DFT results

Task: estimate the r2SCAN on HSE06 geometries result for Ta on Si's site in diamond cubic Si in Fd-3m (charge 0, spin 1/2, about D2d symmetry, nucleus: Si with 4 Si at 2.35 to 2.36 Å, 5.98 Å from the atom with the most spin, mean of 8 alike) (remark: the isotropic part lacks core polarization).
Answer: isotropic ²⁹Si hyperfine coupling a -0.93 MHz and axial ²⁹Si hyperfine coupling b (A∥ = a + 2b) -0.38 MHz

Q: What does a mean-field microkinetic model on optB88-vdW//rev-vdW-DF2 (worse than guessing on published processes) give for thermal ALD of Ru on Ru(10-15) from Ru(PhEt)(chd), then N2H4 (doses: 10 Pa for 2 s then 100 Pa for 10 s, with 5 s purges, PhEt: ethylbenzene, chd: 1,3-cyclohexadiene) (remark: this model missed its lab check; every site acts as a step edge in the model; the precursor already loosens a ligand as it lands; the model has no sink for the precursor's carbon, so any that stays limits growth; no growth of Ru, with solid C favoured; that may be false, as this functional puts deposition too far uphill)?
A: The net Ru growth per cycle (100 °C) is 0.14 atoms/nm².